Calculated properties

[DD-PBE0 on HSE06 geometries] wurtzite ZnO (P6_3mc), N-for-O substitution adjacent to a Na-for-Zn substitution, charge -1, spin 1/2, about C3v symmetry, nucleus: Zn with 4 O at 1.97 to 2.00 Å, 2.89 Å from the atom with the most spin: quadrupole coupling eQVzz/h of ⁶⁷Zn = 6.09 MHz, net spin on the atom (in its Voronoi cell) = 0.004 electrons
[LAK on r2SCAN geometries] amorphous mixed oxide of indium, gallium and zinc in the atomic proportions 1:3:6, H atom (neighbours Ga at 1.60 Å (which has 3 O), Zn at 1.93 Å (3 O); nearest O at 2.55 and 2.61 Å) at an O vacancy holding two H (charge 0; as two H on metals; the missing O was bonded to 2 Ga and 1 Zn; nearest metals Ga at 1.8 Å, Ga at 1.9 Å, Zn at 2.5 Å, Ga at 2.6 Å and Zn at 3.2 Å) (remark: such values missed their lab check, which had only other elements; a learned potential made the glass): quadrupole coupling C_Q of ²H = 0.065 MHz, field-gradient asymmetry η = 0.32
[DFT (r2SCAN)] Co (Fm-3m), pair of N atoms occupying interstitial sites, pair at 2.61 Å in a cell of 108 lattice sites, bridged by 2 host atoms, 6 Co in the first shell of each N: change in the relaxation volume on pairing = -0.5 Å³, largest displacement of a host atom = 0.16 Å, Bader charge of N = -1.18 e, shortest N-Co distance = 1.85 Å
[rev-vdW-DF2] N2H4* dissociation into NH2NH* + H* on the Ir(211) surface at an acac coverage of 1.6 nm⁻², 1.82 nm² cell, acac: acetylacetonate (remark: this method missed its lab check on clean surfaces' barriers; the layer has a lower arrangement that the search missed; the layer rearranges into a lower form than its reference; the search may have missed a lower arrangement of the layer; any barrier to entering the layer is left out): energy of the transition state relative to the gas-phase reactant = -1.36 eV